Calculated properties

HSE06 hybrid DFT run on MgZn3Si4N8 (space group No. 5) finished: density = 4.474 g/cm³, mean distance to the nearest neighbour = 1.820 Å, lattice constant a = 6.332 Å, lattice constant b = 8.235 Å, lattice constant c = 6.332 Å, β of the conventional cell = 90.00 °
DFT-LDA run on La2PbI2 (space group R-3m) finished: volume = 37.9 Å³/atom
DFT (PBEsol) run on AgIn2SbTe2 (space group No. 36) finished: energy of formation = -0.11 eV/atom
r2SCAN meta-GGA run on Ni2GeO4 (space group No. 227), phosphorus-on-germanium substitution (PGe), 1 in 8 finished: net spin moment of the cell = 31.07 μB, largest spin moment on one atom = 1.663 μB